Simulation summary

PBEsol run on otherwise H-covered Si(110), band of the bend of SiH bonded to three Si (mixed with the twist of SiH2 bonded to C and Si; 5 modes per cell) at the reacting site before the step SiH2CH3* → SiH* + CH4(g) (at two bonded surface atoms (Si-SiH2CH3 and Si-H)), 1.3 nm² cell (remark: not checked against measurements) finished: infrared intensity (per cell, field normal to the surface) = 1.9 km/mol